Calculated properties

Within PBEsol on HSE06 geometries, a complex of a C-for-B substitution and a missing B atom in hexagonal BN (at the measured lattice, charge -1, spin 1/2, about Cs symmetry, nucleus: B with 3 N at 1.39 to 1.47 Å, 1.39 Å from the atom with the most spin) is found to have a ¹¹B isotropic HFCC of -3.71 MHz, a dipolar hyperfine coupling T of ¹¹B (A∥ = a_iso + 2T) of 3.30 MHz, a ¹¹B nuclear quadrupole coupling eQV_zz/h of 3.37 MHz and a spin-up minus spin-down electron count in the atom's Voronoi cell of 0.001 electrons.